Simulation summary

Ti3In in P4/mmm by DFT (PBEsol) -> volume 17.6 Å³/atom
AgBC₄N₄ in P-43m, #215, uniaxially strained by +1.5% along [111] by DFT (r2SCAN) -> volume 19.0 Å³/atom
Sn3Ge8Si in P3m1 by GFN1-xTB (tight binding) -> volume 25.9 Å³/atom
In₄GaAs₄Sb in I-4m2, #119, +1.5% isotropic strain within the (001) plane by r²SCAN+D3(BJ)-ATM -> volume 28.6 Å³/atom